First-principles data

| Formula | Space group | Case | Method | Lattice parameter a [angstrom] | Lattice constant b [angstrom] | Cell parameter along the c axis [angstrom] | Average of the 4 shortest interatomic distances from the doping site [angstrom] | ΔV/V (per-atom volumes) [%] |
|---|---|---|---|---|---|---|---|---|
| orthorhombic MgCu2SnSe4 | Pmn2_1 | Zn-on-Cu substitution (Zn_{Cu}), substituted fraction x = 1/8 | DFT-r2SCAN | 8.207 | 7.067 | 6.728 | 2.473 | 1.459 |